DFT results

formula; symmetry; system; functional; remark; result
trigonal lithium metaniobate; -; silver interstitial; r2SCAN with HSE06 band edges; "a lower state may be missing; a charge may not be stable; the guest may have taken a host atom's site; such peaks were too low in GaN"; PL peak position for radiative electron capture by the +2 charge state 2.02 eV
ordered Ga₀.₂₅Al₀.₇₅P; P-43m, no. 215; barium at the aluminum position, an ordered alloy; r2SCAN with HSE06 band edges + a polaron self-interaction correction; "such peaks were too low in GaN; this method missed its lab check on levels"; PL peak position for radiative electron capture by the 0 charge state 0.92 eV
ordered Ga₀.₁₂₅Al₀.₈₇₅N; Cm, no. 8; boron at the aluminum position, an ordered alloy, on the 4b site with 4 N neighbours at a mean 1.89 Å; r2SCAN with HSE06 band edges + a polaron self-interaction correction; such peaks were too low in GaN; PL peak position for radiative electron capture by the +1 charge state 3.14 eV
ferroelectric strontium bismuth tantalum oxide; -; silver at the bismuth position; r2SCAN with HSE06 band edges; such peaks were too low in GaN; PL peak position for radiative electron capture by the 0 charge state 0.90 eV
zincblende aluminium antimonide; -; vanadium at the aluminum position; r2SCAN+rVV10 with HSE06 band edges; "such peaks were too low in GaN; this method missed its lab check on levels"; luminescence band maximum for radiative capture of a hole by the defect with charge -1 1.07 eV
ZnTe (zinc telluride); F-43m, no. 216; bismuth at the zinc position; r2SCAN+rVV10 with HSE06 band edges; such peaks were too low in GaN; luminescence band maximum for radiative capture of a hole by the defect with charge 0 1.04 eV